crystal; space group; case; functional; remark; ΔEf [eV]
ordered Hf0.4Zr0.6N; C2/m, no. 12; neutral Zr monovacancy (site 1 of 2), 30-atom cell, μi = μi(pure element); r2SCAN+SOC; doubtful: it includes the strain energy of another functional's geometry; 2.0
SnSiGe2; R3m; neutral Ge interstitial, 28-atom cell, from the pure elements; DFT (PBE); doubtful: it includes the strain energy of another functional's geometry; 2.6
Ti5NbN6; C2/m, no. 12; neutral Nb antisite on the Ti site (site 1 of 3), 36-atom cell, μi = μi(pure element); r2SCAN meta-GGA; doubtful: it includes the strain energy of another functional's geometry; 1.7
LaYNb2O8; C2; neutral O vacancy (site 1 of 4), 24-atom cell, from the pure elements; SevenNet-0 (machine-learned potential); -; 6.0
2H-molybdenum disulphide; -; neutral Mo monovacancy, 24-atom cell, S-rich growth conditions; PBE+D3(BJ); -; 3.9
ordered PbS0.5Se0.5; P4/nmm, no. 129; neutral Se antisite on the Pb site (next to 1 S and 5 Se), 32-atom cell, μi = μi(pure element); r2SCAN meta-GGA; doubtful: it includes the strain energy of another functional's geometry; 2.5
MgZn2S2Se; P3m1, no. 156; neutral interstitial Se, 24-atom cell, μi = μi(pure element); DFT (PBEsol); -; 2.1
sodium hexafluorobismuthate (NaBiF6); Fm-3m, no. 225; neutral Na monovacancy, 32-atom cell, μi = μi(pure element); vdW-DF; doubtful: it includes the strain energy of another functional's geometry; 7.5